According to r2SCAN meta-GGA, an O atom (bonded to 1 In and 2 Ga; 2.85 Å from the defect) at interstitial H (charge -1; as a hydroxyl; nearest metals Ga at 2.5 Å, Ga at 2.6 Å, Zn at 2.6 Å, Ga at 2.8 Å and Zn at 2.9 Å) in InGaZnO4 quenched into the amorphous state at 270 K ps⁻¹ (remark: not checked against measurements; a learned potential made the glass; it may ionize in a larger cell; metals trap two of the electrons, and in HSE06 such forms are almost never as stable as charge +1; without the cell's charged background, about 0.2 eV higher per unit of positive charge; with the core hole its sign may differ) has an initial-state O 1s binding-energy shift (relative to its element's mean in the defect-free film) of 0.13 eV and an initial-state O 1s binding-energy shift (relative to the same atom without the defect) of -0.03 eV.